{"compound": "Ni6OF11", "space_group": "P1", "method": "r2SCAN+U", "elastic constant (C11) [GPa]": 143, "elastic constant (C12) [GPa]": 110, "elastic constant (C13) [GPa]": 101, "elastic constant (C22) [GPa]": 167, "elastic constant (C23) [GPa]": 92.4, "elastic constant (C33) [GPa]": 202}
{"compound": "Sc2Rh5Ir", "space_group": "Pbam", "method": "HSE06", "calculated band gap [eV]": 0.0}
{"compound": "Pb2AtBr3", "space_group": "P3m1", "method": "r2SCAN+rVV10", "mean Bader charge (Pb) [e]": 1.11, "mean Bader charge (At) [e]": -0.42, "mean Bader charge (Br) [e]": -0.60}
{"compound": "Cu3Mo2O9", "space_group": "Pnma", "method": "r2SCAN", "electron mass (along c) [m_e]": 16, "electron mass (along a) [m_e]": 35}
{"compound": "In2Sn2Se5", "space_group": "C2/m", "method": "r2SCAN+rVV10", "energy of formation [eV per atom]": -0.5}
{"compound": "Hf3VIn2C2", "space_group": "P3m1", "method": "r2SCAN", "sizes of spin moments (with spin-orbit coupling, V) [μB]": 0.91}
{"compound": "Sc2IrAl3", "space_group": "R-3m", "method": "r2SCAN", "width of hyperbolic range [eV]": 0.00, "mean interband ε2 from 800 to 2500 nm": 38}
{"compound": "Ra2CdRuO6", "space_group": "Fm-3m", "method": "r2SCAN", "states at the Fermi level per eV per atom of its element (Ra 6d)": 0.095, "states at the Fermi level per eV per atom of its element (Cd 4d)": 0.010, "states at the Fermi level per eV per atom of its element (Ru 4d)": 1.94, "states at the Fermi level per eV per atom of its element (O 2p)": 0.46}
{"compound": "Ti3CNS", "space_group": "P-3m1", "method": "r2SCAN", "plasma frequency [eV]": 2.84, "rms Fermi velocity [×10⁵ m/s]": 3.05, "resistivity times mean free path [×10⁻¹⁶ Ω m²]": 20.5, "lowest plasma frequency [eV]": 2.71, "highest plasma frequency [eV]": 3.10, "resistivity times mean free path along best axis [×10⁻¹⁶ Ω m²]": 18.3}
{"compound": "Li2LaPuO2Se2", "space_group": "P4mm", "method": "r2SCAN", "net moment [μB per atom]": 0.6}
{"compound": "ZnGa2Al3", "space_group": "P-1", "method": "r2SCAN", "volume [Å³ per atom]": 16}
{"compound": "Cu6TiNbS8", "space_group": "P-4m2", "method": "r2SCAN", "interband ε2 (0.5 eV)": 2.0, "interband ε2 (0.75 eV)": 0.35, "interband ε2 (1 eV)": 0.45, "interband ε2 (1.25 eV)": 1.6, "interband ε2 (1.5 eV)": 0.47, "interband ε2 (2 eV)": 0.88}